Relaxed structures from a DFT study of the reaction O-H* + Ti(NMe2)4 → O-Ti(NMe2)3* + HNMe2 (first ligand exchange) on hydroxylated β-Ga2O3(010), with 5.8 terminal OH and 5.8 bridging OH per nm²

They can include metastable forms and reference structures, such as a clean host or a free molecule. Learned potentials proposed many of the starting structures, and made any amorphous part.

A slab (C6Ga48H49N3O88Ti), relaxed in r2SCAN+rVV10 with the first 64 atoms held:
195
Lattice="11.595 0 0 -2.9132 11.8541 0 0 0 30" pbc="T T F"
H 0.086 2.013 6
H 5.876 2.017 6.003
H 3.481 5.823 6.08
H 9.279 5.826 6.08
H 0.776 6.104 6.14
H 6.575 6.106 6.142
H 3.143 9.469 6.338
H 8.938 9.467 6.337
O 2.661 6.245 6.365
O 8.458 6.245 6.366
O -0.102 5.953 6.536
O 5.697 5.956 6.537
O 2.764 10.25 6.752
O 8.56 10.249 6.75
O -0.211 1.915 6.909
O 5.583 1.913 6.912
H -0.789 7.461 7.335
H 5.008 7.463 7.335
H 4.661 0.448 7.402
H 10.461 0.448 7.402
H -1.98 11.414 7.382
H 3.818 11.414 7.382
H 4.384 3.201 7.571
H 10.173 3.206 7.567
Ga 0.117 4.928 8.009
Ga 5.914 4.929 8.009
Ga 2.827 6.977 7.999
Ga 8.624 6.977 8
O 1.466 0.061 8.066
O 7.263 0.061 8.067
O -1.32 7.886 8.054
O 4.477 7.888 8.054
O 1.3 11.826 8.139
O 7.098 11.827 8.137
O 1.547 3.789 8.156
O 7.344 3.789 8.156
O 4.306 3.982 8.152
O 10.102 3.982 8.155
O 1.374 8.075 8.207
O 7.172 8.075 8.207
Ga 1.709 9.922 8.244
Ga 7.506 9.922 8.243
Ga 1.116 1.959 8.26
Ga 6.912 1.959 8.261
Ga 2.921 4.041 9.534
Ga 8.717 4.042 9.535
Ga 4.236 1.048 9.645
Ga 10.034 1.049 9.644
O 2.686 2.036 9.598
O 8.483 2.036 9.598
O 0.06 5.902 9.586
O 5.857 5.903 9.587
O 2.857 5.961 9.554
O 8.654 5.961 9.555
Ga -0.029 7.827 9.558
Ga 5.768 7.827 9.558
O 0.17 9.835 9.603
O 5.967 9.835 9.604
Ga -1.381 10.825 9.586
Ga 4.416 10.825 9.586
O 2.834 9.941 9.747
O 8.632 9.941 9.747
O 0.026 1.931 9.768
O 5.823 1.93 9.769
O 9.949 3.979 11.048
O -1.292 7.885 11.04
O 4.508 7.876 11.043
O 1.542 3.847 11.137
O 7.34 3.85 11.129
O 4.151 3.982 11.052
Ga -0.034 4.838 11.07
Ga 5.763 4.844 11.077
Ga 2.897 7.004 11.068
Ga 8.698 7.004 11.071
O 1.328 8.014 11.136
O 7.13 8.011 11.141
O 4.395 11.818 11.149
O 10.074 0.047 11.189
O 4.275 0.05 11.19
Ga 1.328 1.872 11.223
Ga 7.126 1.873 11.214
Ga 1.543 9.993 11.206
Ga 7.347 9.99 11.216
O -1.404 11.816 11.156
Ga 2.991 4.044 12.572
Ga 8.783 4.049 12.561
O 0.043 5.901 12.572
O 5.846 5.891 12.591
O 2.812 5.961 12.585
O 8.62 5.965 12.591
Ga -0.129 7.821 12.567
Ga 5.676 7.808 12.57
O 0.087 9.813 12.645
O 5.893 9.791 12.645
Ga 4.351 1.064 12.736
Ga 10.156 1.059 12.735
O 5.962 1.938 12.74
O 2.777 2.062 12.659
O 8.577 2.057 12.651
O 2.702 9.939 12.734
Ga -1.485 10.819 12.713
Ga 4.322 10.796 12.687
O 0.176 1.919 12.75
O 8.501 9.942 12.754
O 4.281 4.002 14.027
O 10.089 4.001 14.006
O -1.423 7.859 14.021
O 4.385 7.852 14.016
O 7.45 3.916 14.149
Ga 0.078 4.892 14.092
Ga 5.876 4.872 14.117
Ga 2.789 6.984 14.112
Ga 8.596 6.956 14.138
O 1.224 7.955 14.138
Ga 7.226 1.892 14.219
O 1.632 3.908 14.185
O 7.04 7.938 14.177
Ga 1.431 9.97 14.214
Ga 7.242 9.954 14.246
O 4.38 11.823 14.218
O 10.064 0.03 14.26
O 4.284 0.051 14.274
Ga 1.425 1.897 14.266
O -1.428 11.831 14.265
Ga 3.188 4.023 15.544
Ga 8.993 3.996 15.515
Ga 5.486 7.832 15.54
Ga -0.305 7.857 15.529
O 2.814 2.167 15.625
O 8.571 2.16 15.631
O 2.808 5.938 15.645
O 5.876 5.927 15.644
O 0.084 5.958 15.609
O 0.05 9.703 15.59
O 5.839 9.683 15.596
O 0.035 1.952 15.663
O 5.88 2.033 15.66
O 8.645 5.89 15.678
O 2.755 9.85 15.69
Ga 10.006 1.026 15.823
Ga 4.271 1.082 15.829
O 8.543 9.918 15.762
Ga -1.393 10.815 15.814
Ga 4.393 10.799 15.757
H -0.037 2.74 16.233
H 5.374 5.436 16.347
H -0.37 5.475 16.339
H 3.346 6.44 16.325
H 9.172 6.396 16.363
H 2.232 10.262 16.41
H 6.391 1.915 16.477
H 8.006 10.331 16.481
O 10.312 4.033 16.871
O 4.321 4.181 17.011
O -1.359 7.533 17.023
O 4.412 7.53 17.029
O 4.486 0.027 17.299
O 10.195 0.007 17.301
O 4.378 11.702 17.285
H -1.745 8.313 17.43
H 3.972 8.311 17.38
O -1.168 11.555 17.44
H 0.973 0.203 17.724
H 0.687 11.742 17.689
H 6.401 11.724 17.691
H 10.007 4.012 17.782
H 3.916 4.616 17.768
H 1.276 9.612 17.984
H 6.35 3.583 18.267
H 7.711 2.448 18.505
Ti 3.413 11.842 18.867
C 6.806 2.862 18.964
C 1.381 9.485 19.06
H 5.416 9.873 19.07
H 1.738 8.458 19.247
N 5.889 1.794 19.298
H 4.098 2.906 19.304
H 0.368 9.547 19.485
N 2.268 10.465 19.652
H 7.117 3.423 19.86
H 6.779 10.674 19.866
C 4.69 2.248 19.958
C 5.703 10.454 19.952
N 4.918 11.665 20.057
H 4.064 1.396 20.229
H 5.571 9.805 20.832
H 4.921 2.811 20.875
C 2.372 10.201 21.077
C 8.211 0.588 21.207
H 9.27 0.886 21.162
H 7.6 1.488 21.277
H 2.795 9.204 21.28
H 1.378 10.226 21.548
H 2.997 10.942 21.573
H 8.086 0.02 22.145

A slab (C6Ga48H49N3O88Ti), relaxed in r2SCAN+rVV10 with the first 64 atoms held:
195
Lattice="11.595 0 0 -2.9132 11.8541 0 0 0 30" pbc="T T F"
H 0.086 2.013 6
H 5.876 2.017 6.003
H 3.481 5.823 6.08
H 9.279 5.826 6.08
H 0.776 6.104 6.14
H 6.575 6.106 6.142
H 3.143 9.469 6.338
H 8.938 9.467 6.337
O 2.661 6.245 6.365
O 8.458 6.245 6.366
O -0.102 5.953 6.536
O 5.697 5.956 6.537
O 2.764 10.25 6.752
O 8.56 10.249 6.75
O -0.211 1.915 6.909
O 5.583 1.913 6.912
H -0.789 7.461 7.335
H 5.008 7.463 7.335
H 4.661 0.448 7.402
H 10.461 0.448 7.402
H -1.98 11.414 7.382
H 3.818 11.414 7.382
H 4.384 3.201 7.571
H 10.173 3.206 7.567
Ga 0.117 4.928 8.009
Ga 5.914 4.929 8.009
Ga 2.827 6.977 7.999
Ga 8.624 6.977 8
O 1.466 0.061 8.066
O 7.263 0.061 8.067
O -1.32 7.886 8.054
O 4.477 7.888 8.054
O 1.3 11.826 8.139
O 7.098 11.827 8.137
O 1.547 3.789 8.156
O 7.344 3.789 8.156
O 4.306 3.982 8.152
O 10.102 3.982 8.155
O 1.374 8.075 8.207
O 7.172 8.075 8.207
Ga 1.709 9.922 8.244
Ga 7.506 9.922 8.243
Ga 1.116 1.959 8.26
Ga 6.912 1.959 8.261
Ga 2.921 4.041 9.534
Ga 8.717 4.042 9.535
Ga 4.236 1.048 9.645
Ga 10.034 1.049 9.644
O 2.686 2.036 9.598
O 8.483 2.036 9.598
O 0.06 5.902 9.586
O 5.857 5.903 9.587
O 2.857 5.961 9.554
O 8.654 5.961 9.555
Ga -0.029 7.827 9.558
Ga 5.768 7.827 9.558
O 0.17 9.835 9.603
O 5.967 9.835 9.604
Ga -1.381 10.825 9.586
Ga 4.416 10.825 9.586
O 2.834 9.941 9.747
O 8.632 9.941 9.747
O 0.026 1.931 9.768
O 5.823 1.93 9.769
O 4.15 3.98 11.046
O 9.947 3.978 11.048
O -1.293 7.881 11.041
O 4.505 7.878 11.04
O 1.541 3.846 11.135
O 7.34 3.85 11.132
Ga -0.036 4.837 11.069
Ga 5.762 4.839 11.071
Ga 2.897 7.002 11.073
Ga 8.695 7.003 11.074
O 1.328 8.013 11.138
O 7.128 8.014 11.139
O 4.274 0.048 11.19
O 10.074 0.048 11.188
Ga 1.329 1.868 11.222
Ga 7.128 1.87 11.217
Ga 1.548 9.992 11.208
Ga 7.346 9.992 11.214
O -1.402 11.813 11.157
O 4.397 11.815 11.154
Ga 2.984 4.042 12.56
Ga 8.782 4.046 12.564
O 0.045 5.898 12.571
O 5.848 5.901 12.573
O 2.809 5.96 12.591
O 8.617 5.963 12.595
Ga -0.127 7.815 12.567
Ga 5.673 7.817 12.566
O 0.089 9.801 12.649
O 5.888 9.797 12.645
Ga 4.355 1.064 12.735
Ga 10.151 1.064 12.732
O 0.174 1.919 12.747
O 5.969 1.927 12.737
O 2.777 2.059 12.661
O 8.575 2.062 12.656
O 2.706 9.939 12.737
O 8.504 9.939 12.749
Ga -1.481 10.813 12.714
Ga 4.32 10.809 12.705
O 4.284 4.014 13.998
O 10.088 4.004 14.006
O -1.415 7.85 14.025
O 4.384 7.842 14.017
Ga 0.079 4.89 14.091
Ga 5.874 4.892 14.095
Ga 2.798 6.96 14.136
Ga 8.598 6.957 14.142
Ga 7.213 1.899 14.248
O 1.632 3.902 14.177
O 7.438 3.918 14.166
O 1.236 7.939 14.153
O 7.045 7.944 14.167
Ga 1.437 9.955 14.215
Ga 7.244 9.957 14.239
O 4.274 0.033 14.263
O 10.062 0.03 14.251
Ga 1.411 1.89 14.264
O -1.431 11.823 14.265
O 4.359 11.831 14.25
Ga 3.199 3.994 15.513
Ga 9.002 3.994 15.521
Ga -0.295 7.85 15.533
Ga 5.492 7.851 15.534
O 5.821 2.008 15.61
O 2.788 2.155 15.638
O 8.58 2.161 15.624
O 0.102 5.95 15.613
O 5.899 5.952 15.619
O 0.054 9.697 15.594
O 5.838 9.695 15.578
O 0.026 1.948 15.66
O 2.85 5.891 15.671
O 8.655 5.889 15.683
O 2.751 9.844 15.692
Ga 4.241 1.045 15.815
Ga 10.001 1.016 15.819
O 8.54 9.911 15.757
Ga -1.396 10.802 15.814
Ga 4.385 10.801 15.789
H -0.046 2.735 16.232
H 5.774 2.775 16.212
H -0.349 5.468 16.345
H 5.446 5.479 16.355
H 3.379 6.387 16.362
H 9.185 6.394 16.367
H 2.227 10.229 16.424
H 8.001 10.327 16.474
O 10.321 4.032 16.876
O 4.505 4.064 16.861
O -1.345 7.524 17.029
O 4.44 7.525 17.027
O 4.491 0.047 17.314
O 7.269 11.843 17.291
H -1.72 8.303 17.449
H 4.039 8.301 17.429
O -1.173 11.547 17.438
O 4.401 11.56 17.387
H 0.956 0.175 17.727
H 4.256 3.784 17.746
H 0.703 11.744 17.719
H 6.384 11.685 17.669
H 10.014 3.994 17.786
H 7.724 2.472 18.08
H 6.607 3.85 18.224
H 1.461 9.639 18.199
C 7.021 2.974 18.752
Ti 6.311 0.173 18.869
N 5.981 2.053 19.157
C 1.451 9.677 19.289
H 5.379 10.055 19.285
H 7.588 3.361 19.614
H 4.533 3.533 19.633
H 0.394 9.718 19.596
H 1.856 8.723 19.663
N 2.201 10.804 19.8
N 7.786 0.066 20.114
C 5.024 2.638 20.059
C 5.647 10.698 20.128
H 6.726 10.904 20.057
H 4.243 1.917 20.307
H 5.487 2.981 20.998
H 5.485 10.122 21.053
C 8.131 0.908 21.228
H 9.19 1.211 21.196
H 7.519 1.809 21.238
C 2.216 10.765 21.249
H 2.711 9.859 21.634
H 1.191 10.768 21.649
H 2.736 11.631 21.66
H 7.983 0.392 22.192

A slab (C6Ga48H49N3O88Ti), relaxed in r2SCAN+rVV10 with the first 64 atoms held:
195
Lattice="11.595 0 0 -2.9132 11.8541 0 0 0 30" pbc="T T F"
H 0.086 2.013 6
H 5.876 2.017 6.003
H 3.481 5.823 6.08
H 9.279 5.826 6.08
H 0.776 6.104 6.14
H 6.575 6.106 6.142
H 3.143 9.469 6.338
H 8.938 9.467 6.337
O 2.661 6.245 6.365
O 8.458 6.245 6.366
O -0.102 5.953 6.536
O 5.697 5.956 6.537
O 2.764 10.25 6.752
O 8.56 10.249 6.75
O -0.211 1.915 6.909
O 5.583 1.913 6.912
H -0.789 7.461 7.335
H 5.008 7.463 7.335
H 4.661 0.448 7.402
H 10.461 0.448 7.402
H -1.98 11.414 7.382
H 3.818 11.414 7.382
H 4.384 3.201 7.571
H 10.173 3.206 7.567
Ga 0.117 4.928 8.009
Ga 5.914 4.929 8.009
Ga 2.827 6.977 7.999
Ga 8.624 6.977 8
O 1.466 0.061 8.066
O 7.263 0.061 8.067
O -1.32 7.886 8.054
O 4.477 7.888 8.054
O 1.3 11.826 8.139
O 7.098 11.827 8.137
O 1.547 3.789 8.156
O 7.344 3.789 8.156
O 4.306 3.982 8.152
O 10.102 3.982 8.155
O 1.374 8.075 8.207
O 7.172 8.075 8.207
Ga 1.709 9.922 8.244
Ga 7.506 9.922 8.243
Ga 1.116 1.959 8.26
Ga 6.912 1.959 8.261
Ga 2.921 4.041 9.534
Ga 8.717 4.042 9.535
Ga 4.236 1.048 9.645
Ga 10.034 1.049 9.644
O 2.686 2.036 9.598
O 8.483 2.036 9.598
O 0.06 5.902 9.586
O 5.857 5.903 9.587
O 2.857 5.961 9.554
O 8.654 5.961 9.555
Ga -0.029 7.827 9.558
Ga 5.768 7.827 9.558
O 0.17 9.835 9.603
O 5.967 9.835 9.604
Ga -1.381 10.825 9.586
Ga 4.416 10.825 9.586
O 2.834 9.941 9.747
O 8.632 9.941 9.747
O 0.026 1.931 9.768
O 5.823 1.93 9.769
O 9.949 3.979 11.046
O -1.291 7.888 11.039
O 4.508 7.875 11.046
O 7.341 3.849 11.127
O 1.541 3.852 11.137
O 4.15 3.987 11.053
Ga -0.036 4.841 11.072
Ga 5.765 4.844 11.077
Ga 2.897 7.002 11.072
Ga 8.7 7.005 11.071
O 1.33 8.015 11.137
O 7.13 8.01 11.143
O 4.273 0.048 11.188
O 10.078 0.045 11.191
Ga 1.327 1.875 11.222
Ga 7.128 1.871 11.213
Ga 1.548 9.992 11.209
Ga 7.347 9.988 11.219
O -1.404 11.82 11.15
O 4.398 11.814 11.151
O 8.579 2.051 12.647
Ga 2.985 4.05 12.571
Ga 8.785 4.045 12.56
O 0.046 5.908 12.571
O 5.852 5.891 12.592
O 2.811 5.968 12.596
O 8.623 5.963 12.587
Ga -0.126 7.824 12.566
Ga 5.677 7.807 12.573
O 0.09 9.81 12.648
Ga 4.347 1.067 12.729
Ga 10.155 1.053 12.742
O 0.167 1.93 12.747
O 5.964 1.93 12.734
O 2.773 2.068 12.656
O 5.898 9.786 12.651
O 2.706 9.937 12.74
Ga -1.482 10.815 12.698
Ga 4.327 10.793 12.69
O 8.505 9.937 12.757
O 4.27 4.009 14.02
O 10.1 4.001 14
O 4.4 7.847 14.031
O -1.421 7.856 14.018
O 7.459 3.91 14.134
Ga 0.078 4.907 14.096
Ga 5.878 4.852 14.107
Ga 8.603 6.941 14.14
Ga 2.8 6.987 14.128
Ga 7.234 1.885 14.215
O 1.625 3.915 14.19
O 7.059 7.942 14.195
O 1.234 7.958 14.15
Ga 1.44 9.968 14.224
O -1.434 11.842 14.231
O 4.382 11.815 14.226
O 4.276 0.047 14.263
O 10.07 0.024 14.266
Ga 1.405 1.91 14.259
Ga 7.259 9.954 14.259
Ga 3.197 4.022 15.548
Ga 9.008 3.981 15.511
Ga 5.518 7.82 15.545
Ga -0.315 7.859 15.532
O 5.842 2.069 15.59
O 2.791 2.172 15.622
O 8.579 2.155 15.617
O 5.888 5.906 15.628
O 0.093 5.968 15.62
O 0.05 9.699 15.603
O 5.847 9.681 15.596
O 0.037 1.926 15.709
O 2.828 5.938 15.667
O 8.655 5.868 15.675
O 2.766 9.861 15.708
Ga 4.251 1.085 15.807
O 8.556 9.957 15.804
Ga -1.377 10.84 15.783
Ga 4.413 10.786 15.761
Ga 9.995 0.992 15.855
H -0.117 2.765 16.198
H -0.352 5.478 16.35
H 6.293 2.171 16.441
H 5.408 5.426 16.35
H 3.347 6.431 16.358
H 9.182 6.382 16.36
H 2.235 10.232 16.443
H 8.007 10.399 16.505
O 10.354 4.016 16.845
O 4.356 4.121 17.002
O -1.406 7.537 17.003
O 4.488 7.527 17.052
H 1.458 0.812 17.197
O 4.548 0.074 17.285
H -1.88 8.307 17.329
O -1.072 11.785 17.286
O 4.316 11.81 17.258
O 7.078 11.766 17.282
H 3.378 11.841 17.532
H 4.279 8.315 17.563
H 0.749 11.758 17.661
H 10.068 3.855 17.751
H 3.965 4.473 17.806
H 7.015 3.176 18.086
H 6.161 1.673 18.526
Ti 5.931 11.842 18.771
H 0.314 0.231 18.933
C 6.904 2.393 18.866
N 8.168 1.788 19.21
H 3.153 9.285 19.159
H 9.003 3.727 19.356
N 5.051 10.224 19.435
H 3.103 11.031 19.445
H 5.447 8.142 19.499
H 6.462 2.908 19.733
C 3.638 10.116 19.706
H 6.845 9.195 19.774
C 8.963 2.771 19.916
C 0.028 0.233 19.98
C 5.775 9.086 19.961
H 9.981 2.424 20.079
N 7.299 11.83 20.119
H 0.316 1.199 20.43
H -2.288 11.318 20.494
H 3.448 9.926 20.775
H 8.527 3.036 20.892
H 5.63 8.977 21.048
C 6.921 11.734 21.513
H 5.854 11.528 21.612
H 10.051 0.816 22.049
H 7.478 10.935 22.023

A slab (C6Ga48H49N3O88Ti), relaxed in r2SCAN+rVV10 with the first 64 atoms held:
195
Lattice="11.595 0 0 -2.9132 11.8541 0 0 0 30" pbc="T T F"
H 0.086 2.013 6
H 5.876 2.017 6.003
H 3.481 5.823 6.08
H 9.279 5.826 6.08
H 0.776 6.104 6.14
H 6.575 6.106 6.142
H 3.143 9.469 6.338
H 8.938 9.467 6.337
O 2.661 6.245 6.365
O 8.458 6.245 6.366
O -0.102 5.953 6.536
O 5.697 5.956 6.537
O 2.764 10.25 6.752
O 8.56 10.249 6.75
O -0.211 1.915 6.909
O 5.583 1.913 6.912
H -0.789 7.461 7.335
H 5.008 7.463 7.335
H 4.661 0.448 7.402
H 10.461 0.448 7.402
H -1.98 11.414 7.382
H 3.818 11.414 7.382
H 4.384 3.201 7.571
H 10.173 3.206 7.567
Ga 0.117 4.928 8.009
Ga 5.914 4.929 8.009
Ga 2.827 6.977 7.999
Ga 8.624 6.977 8
O 1.466 0.061 8.066
O 7.263 0.061 8.067
O -1.32 7.886 8.054
O 4.477 7.888 8.054
O 1.3 11.826 8.139
O 7.098 11.827 8.137
O 1.547 3.789 8.156
O 7.344 3.789 8.156
O 4.306 3.982 8.152
O 10.102 3.982 8.155
O 1.374 8.075 8.207
O 7.172 8.075 8.207
Ga 1.709 9.922 8.244
Ga 7.506 9.922 8.243
Ga 1.116 1.959 8.26
Ga 6.912 1.959 8.261
Ga 2.921 4.041 9.534
Ga 8.717 4.042 9.535
Ga 4.236 1.048 9.645
Ga 10.034 1.049 9.644
O 2.686 2.036 9.598
O 8.483 2.036 9.598
O 0.06 5.902 9.586
O 5.857 5.903 9.587
O 2.857 5.961 9.554
O 8.654 5.961 9.555
Ga -0.029 7.827 9.558
Ga 5.768 7.827 9.558
O 0.17 9.835 9.603
O 5.967 9.835 9.604
Ga -1.381 10.825 9.586
Ga 4.416 10.825 9.586
O 2.834 9.941 9.747
O 8.632 9.941 9.747
O 0.026 1.931 9.768
O 5.823 1.93 9.769
O 4.15 3.978 11.048
O 9.947 3.973 11.045
O -1.292 7.884 11.037
O 4.503 7.881 11.04
O 1.541 3.843 11.136
O 7.337 3.846 11.132
Ga -0.037 4.833 11.064
Ga 5.762 4.838 11.069
Ga 2.897 7 11.074
Ga 8.695 7.01 11.064
O 1.332 8.015 11.139
O 7.127 8.019 11.14
O 4.276 0.048 11.189
O 10.073 0.052 11.19
Ga 1.33 1.865 11.223
Ga 7.126 1.868 11.221
Ga 1.55 9.993 11.214
Ga 7.347 9.997 11.212
O -1.401 11.811 11.161
O 4.393 11.814 11.158
Ga 2.986 4.037 12.564
Ga 8.781 4.041 12.561
O 0.052 5.901 12.561
O 5.845 5.904 12.569
O 2.816 5.957 12.594
O 8.609 5.959 12.574
Ga -0.123 7.819 12.56
Ga 5.667 7.823 12.565
O 5.884 9.806 12.648
Ga 4.356 1.059 12.736
Ga 10.151 1.069 12.736
O 5.971 1.919 12.746
O 2.779 2.054 12.665
O 8.573 2.058 12.655
O 0.09 9.801 12.651
O 2.705 9.941 12.75
O 8.501 9.948 12.747
Ga -1.479 10.818 12.726
Ga 4.314 10.818 12.716
O 0.18 1.914 12.752
O 4.296 4.003 14.004
O 10.096 4.002 13.989
O -1.418 7.847 14.007
O 4.382 7.846 14.026
Ga 0.089 4.888 14.076
Ga 5.886 4.886 14.083
Ga 2.798 6.96 14.135
Ga 8.587 6.971 14.103
O 1.645 3.907 14.173
O 7.44 3.906 14.163
O 1.24 7.938 14.157
O 7.032 7.95 14.152
Ga 1.435 9.951 14.235
Ga 7.231 9.975 14.228
O 4.265 0.027 14.258
O 10.059 0.046 14.262
Ga 1.412 1.883 14.271
Ga 7.213 1.899 14.261
O -1.434 11.814 14.29
O 4.359 11.829 14.27
Ga 3.213 3.991 15.515
Ga 9.033 3.993 15.521
Ga -0.322 7.833 15.525
Ga 5.514 7.848 15.524
O 2.783 2.164 15.646
O 8.583 2.17 15.634
O 0.121 5.942 15.606
O 5.908 5.943 15.608
O 8.647 5.892 15.624
O 0.041 9.674 15.596
O 5.836 9.698 15.585
O 0.016 1.985 15.655
O 5.821 1.962 15.651
O 2.871 5.895 15.679
O 2.737 9.882 15.74
O 8.52 9.887 15.716
Ga 4.209 1.018 15.823
Ga 10.008 1.03 15.836
Ga -1.418 10.759 15.835
Ga 4.387 10.798 15.812
H 5.771 2.738 16.238
H -0.002 2.737 16.273
H -0.367 5.408 16.291
H 5.444 5.461 16.333
H 9.176 6.413 16.292
H 3.42 6.385 16.355
H 7.993 10.234 16.469
H 2.203 10.293 16.461
O 4.525 4.053 16.881
O 10.312 4.09 16.893
O 4.507 7.517 17.05
O -1.475 7.604 16.97
O 10.22 0.01 17.308
O 1.507 11.843 17.294
O -1.244 11.547 17.445
H 1.82 7.76 17.452
H 4.146 8.305 17.466
O 4.537 11.512 17.456
H 0.851 0.132 17.708
H 6.63 0.09 17.728
H 9.989 4.51 17.724
H 0.623 11.705 17.68
H 6.428 11.717 17.701
H 4.211 4.026 17.788
H 7.564 5.831 17.788
H 1.838 5.377 18.139
H 0.727 8.879 18.298
C 1.364 7.995 18.429
H 7.629 4.313 18.7
Ti -1.252 7.216 18.73
C 7.829 5.395 18.752
H 7.921 8.457 18.781
N 0.604 6.875 18.949
H 8.427 10.14 18.989
C 1.39 5.677 19.101
N 9.219 5.658 19.076
H 2.177 8.285 19.111
H 0.771 4.85 19.455
H 7.151 5.813 19.511
C 8.423 9.151 19.466
H 2.213 5.824 19.816
N -1.827 8.7 19.763
H -1.001 10.613 20.068
C 9.558 5.194 20.415
H 7.806 9.213 20.374
H 9.614 4.098 20.461
C -1.085 9.639 20.571
H -1.055 5.576 20.723
H -0.079 9.262 20.766
H 8.827 5.534 21.161
H -1.576 9.804 21.541
